Computed values

## MgTi4O8 (F-43m)
r2SCAN, from the optical spectrum results
conduction-electron plasma energy: 0.95 eV

## LaYO₂(O₂) (Cm)
HSE06, on the structure from r2SCAN, of the electrons alone, at long wavelengths results
optical birefringence from the HSE06 hybrid functional: 0.097
HSE06 refractive index: 1.940